{"formula": "Ba2P2TeO9", "sg": "P-1", "case": "at 300 K", "xc": "r2SCAN", "median free path of the heat carriers [nm]": 22, "median heat-carrier speed [km/s]": 2.4, "τ_median of heat-conducting phonons [ps]": 7.2}
{"formula": "ScFe2Si2", "sg": "Pbcm", "case": "temperature: 300 K", "xc": "r2SCAN", "median free path of the heat carriers [nm]": 42, "median heat-carrier speed [km/s]": 4.0, "τ_median of heat-conducting phonons [ps]": 9.5}
{"formula": "CoMnSe2", "sg": "P-4m2", "case": "temperature: 300 K", "xc": "r2SCAN+rVV10", "median free path of the heat carriers [nm]": 27, "median heat-carrier speed [km/s]": 1.7, "τ_median of heat-conducting phonons [ps]": 15}
{"formula": "melilite-type Gd2Be2GeO7", "case": "temperature: 300 K", "xc": "r2SCAN", "median free path of the heat carriers [nm]": 100, "median heat-carrier speed [km/s]": 3.3, "τ_median of heat-conducting phonons [ps]": 23}